Q: What does r2SCAN give for interstitial O near the interface of monoclinic HfO2(001) on amorphous SiO2 (2.1 Å into the monoclinic HfO2 from interface 1, bonded to 1 O at charge +2, bonded to 1 Hf + 2 Si at charge -2) (remark: one site in one model; includes a wider rearrangement of the stack; the defect moves or rebonds away from this site; not converged with the cell's size; the same calculation in HSE06 missed its lab check)?
A: The Fermi level above the monoclinic HfO₂ VBM at which charge states 0 and -2 have equal formation energy is 1.51 eV.